Computed values

1. initially bare InP(110) surface at HCl coverage of 0.7 nm⁻², removal of one surface atom as InCl(g), 1.47 nm² cell: RPBE//r2SCAN+rVV10 (remark: not checked against measurements; an upper bound) removal energy of the most easily removed site found, with surface species providing any ligands 1.57 eV
2. Al(111) slab, initially bare, with Br surface coverage of 7.3 atoms per square nanometre, removal of one surface atom as AlBr(g), 0.83 nm² cell: RPBE//r2SCAN+rVV10 (remark: not checked against measurements; a rebuilt layer, which a real surface needn't reach; an upper bound) removal energy of the most easily removed site found, with surface species providing any ligands 1.94 eV
3. hydroxylated wurtzite ZnO(0001), with 5.6 bridging OH per nm², after adsorbing 5.5 HCl per nm², removal of one surface atom as H2O(g), 1.08 nm² cell: rev-vdW-DF2//r2SCAN+rVV10 (remark: not checked against measurements; a rebuilt layer, which a real surface needn't reach; an upper bound; the polar slab has an unscreened field) removal energy of the most easily removed site found, with surface species providing any ligands 1.00 eV
4. Si(100)-(2×1) slab, one OH plus one H per dimer, every OH on the same row side, after Cl substitution of 3.4 OH per square nanometre, removal of one surface atom as SiCl2(g), 1.18 nm² cell: rev-vdW-DF2//r2SCAN+rVV10 (remark: not checked against measurements; an upper bound) removal energy of the most easily removed site found, with surface species providing any ligands 4.99 eV
5. Pt(110) slab, initially bare, with Cl surface coverage of 13.8 atoms per square nanometre, removal of one surface atom as PtCl4(g), 0.87 nm² cell: rev-vdW-DF2//r2SCAN+rVV10 (remark: not checked against measurements; a rebuilt layer, which a real surface needn't reach; an upper bound) removal energy of the most easily removed site found, with surface species providing any ligands 2.53 eV
6. initially bare monoclinic ZrO2(-111), after adsorbing 10.5 HF per nm², removal of one surface atom as H2O(g), 1.33 nm² cell: RPBE//r2SCAN+rVV10 (remark: not checked against measurements; a rebuilt layer, which a real surface needn't reach; an upper bound) removal energy of the most easily removed site found, with surface species providing any ligands 0.56 eV
7. AlN(10-10), with one NH2 on each top Al and one H on each top N, after adsorbing 4.3 HCl per nm², removal of one surface atom as NH3(g), 0.93 nm² cell: r2SCAN+rVV10 (remark: not checked against measurements; an upper bound) removal energy of the most easily removed site found, with surface species providing any ligands 0.98 eV
8. reorganized amorphous SiO2 surface with F after removal of 2.1 O/nm² and addition of 2 F in place of each, removal of one surface atom as SiF4(g), 1.45 nm² cell: rev-vdW-DF2//r2SCAN+rVV10 (remark: not checked against measurements; an upper bound; one patch of a glass that a learned potential made) removal energy of the most easily removed site found, with surface species providing any ligands 3.38 eV
9. Cu(110) slab, initially bare, with O surface coverage of 22.3 atoms per square nanometre, removal of one surface atom as Cu(g), 0.72 nm² cell: RPBE//r2SCAN+rVV10 (remark: not checked against measurements; a rebuilt layer, which a real surface needn't reach; an upper bound; r2SCAN+rVV10's magnetism here may be an artefact) removal energy of the most easily removed site found, with surface species providing any ligands 3.60 eV
10. 4H-SiC(0001), with one H on each top Si atom, after adsorbing 2.0 H per nm², removal of one surface atom as CH4(g), 0.98 nm² cell: RPBE//r2SCAN+rVV10 (remark: not checked against measurements; a rebuilt layer, which a real surface needn't reach; an upper bound; on the hexagonally stacked one of this polytype's two terraces) removal energy of the most easily removed site found, with surface species providing any ligands 2.08 eV
11. initially bare GaAs(110), after adsorbing 1.5 Cl per nm², removal of one surface atom as GaCl(g), 1.35 nm² cell: RPBE//r2SCAN+rVV10 (remark: not checked against measurements; an upper bound) removal energy of the most easily removed site found, with surface species providing any ligands 1.34 eV
12. Ru(0001) slab, initially bare, with N surface coverage of 15.9 atoms per square nanometre, removal of one surface atom as Ru(g), 0.76 nm² cell: rev-vdW-DF2//r2SCAN+rVV10 (remark: not checked against measurements; a rebuilt layer, which a real surface needn't reach; an upper bound) removal energy of the most easily removed site found, with surface species providing any ligands 8.24 eV
13. originally adsorbate-free amorphous Al2O3 following an uptake of 2.7 HCl per nm², removal of one surface atom as H2O(g), 1.11 nm² cell: RPBE//r2SCAN+rVV10 (remark: not checked against measurements; a rebuilt layer, which a real surface needn't reach; an upper bound; one patch of a glass that a learned potential made) removal energy of the most easily removed site found, with surface species providing any ligands 1.40 eV
14. β-Si3N4(0001) slab functionalized with F (6.0 nm⁻²) and NH (6.0 nm⁻²), with HF subsequently adsorbed at 1.3 nm⁻², removal of one surface atom as SiF4(g), 1.50 nm² cell: HSE06//r2SCAN+rVV10 (remark: not checked against measurements; a rebuilt layer, which a real surface needn't reach; an upper bound) removal energy of the most easily removed site found, with surface species providing any ligands 3.99 eV
15. (2×1)-reconstructed Si0.5Ge0.5(100) surface with every dimer atom capped by a single Cl, after adsorbing 0.8 × 10¹⁴ O atoms/cm², removal of one surface atom as GeO(g), 1.23 nm² cell: RPBE//r2SCAN+rVV10 (remark: not checked against measurements; a rebuilt layer, which a real surface needn't reach; an upper bound; one random arrangement of the alloy) removal energy of the most easily removed site found, with surface species providing any ligands 4.11 eV
16. initially clean diamond(100)-(2×1) with symmetric dimers after adsorption of 11.9 F atoms per nm², removal of one surface atom as CF(g), 1.01 nm² cell: rev-vdW-DF2//r2SCAN+rVV10 (remark: not checked against measurements; an upper bound; r2SCAN+rVV10's magnetism here may be an artefact) removal energy of the most easily removed site found, with surface species providing any ligands 8.51 eV
17. fluorinated bixbyite In2O3(111) (3.4 bridging F/nm²) after adsorption of 3.4 HF/nm², removal of one surface atom as InF3(g), 1.78 nm² cell: HSE06//r2SCAN+rVV10 (remark: not checked against measurements; a rebuilt layer, which a real surface needn't reach; an upper bound) removal energy of the most easily removed site found, with surface species providing any ligands 3.67 eV
18. monolayer MoS2 with 8.6 Cl per nm² adsorbed, removal of one surface atom as SCl2(g), 1.40 nm² cell: HSE06//r2SCAN+rVV10 (remark: not checked against measurements; a rebuilt layer, which a real surface needn't reach; an upper bound) removal energy of the most easily removed site found, with surface species providing any ligands 0.94 eV
19. initially bare monoclinic HfO2(-111), after adsorbing 6.9 HCl per nm², removal of one surface atom as HfCl4(g), 1.31 nm² cell: RPBE//r2SCAN+rVV10 (remark: not checked against measurements; a rebuilt layer, which a real surface needn't reach; an upper bound) removal energy of the most easily removed site found, with surface species providing any ligands 0.67 eV
20. fluorine-modified amorphous InGaZnO4 (bare starting surface, 1.7 substitutions/nm², each replacing one O with 2 F), removal of one surface atom as GaF3(g), 1.16 nm² cell: r2SCAN+rVV10 (remark: not checked against measurements; an upper bound; one patch of a glass that a learned potential made) removal energy of the most easily removed site found, with surface species providing any ligands 5.24 eV
21. O/TiN(100) with 1.4 O atoms nm⁻² adsorbed on the originally clean surface, removal of one surface atom as NO(g), 0.71 nm² cell: RPBE//r2SCAN+rVV10 (remark: not checked against measurements; a rebuilt layer, which a real surface needn't reach; an upper bound) removal energy of the most easily removed site found, with surface species providing any ligands 6.14 eV
22. initially bare MgO(100) surface at HBr coverage of 5.7 nm⁻², removal of one surface atom as H2O(g), 1.41 nm² cell: HSE06//r2SCAN+rVV10 (remark: not checked against measurements; a rebuilt layer, which a real surface needn't reach; an upper bound) removal energy of the most easily removed site found, with surface species providing any ligands 1.71 eV
23. initially bare Ge(100), with buckled dimers (p(2×2)), after adsorbing 3.1 Cl per nm², removal of one surface atom as GeCl(g), 1.28 nm² cell: HSE06//r2SCAN+rVV10 (remark: not checked against measurements; an upper bound) removal energy of the most easily removed site found, with surface species providing any ligands 4.41 eV
24. initially bare Au(100), after adsorbing 5.9 Br per nm², removal of one surface atom as Au(g), 1.34 nm² cell: rev-vdW-DF2//r2SCAN+rVV10 (remark: not checked against measurements; an upper bound) removal energy of the most easily removed site found, with surface species providing any ligands 3.64 eV